First-principles data

Within DFT (PBE), the (11-20) surface of WMoC (R3m) (6.0 Å film) is found to have a surface energy σ of 3.2 J/m².

Within r2SCAN meta-GGA, antimony replacing calcium (Sb_Ca) in orthorhombic CaCl2 (Pnnm) (12.5% Sb) is found to have a unit-cell parameter a of 6.368 Å, a unit-cell edge length b of 6.382 Å, a lattice constant c of 4.274 Å, an avg. dopant–NN distance (6 neighbors) of 2.900 Å and a ΔV_atom/V_atom of 3.020 %.

Within DFT (PBE), TaNb3Ge2Se2 (C2) is found to have an average volume per atom of 18 Å³ per atom.

The (110) facet of AgAl2Co (P4/mmm) (4.0 Å film) was studied in DFT (PBEsol), where its WF equals 4.6 eV.

Within DFT (PBEsol), Cr3NiSb4 (P-3m1) is found to have a unit-cell parameter a of 3.949 Å, a lattice constant c of 11.09 Å, a density of 7.782 g cm⁻³, a mean nearest-neighbour distance of 2.654 Å and a closest atom–atom distance of 2.598 Å.

Within DFT (PBEsol), BrNbSe (F-43m) is found to have an average volume per atom of 23 Å³ per atom.

Within r2SCAN+rVV10, Hf3Se5Te (R3) is found to have a computed energy gap of 0.4 eV.

Within HSE06 hybrid DFT, a free-standing 2D crystal of BrGePPb (Pmn21) (2 layers) is found to have a computed minimum direct energy gap of 1.489 eV.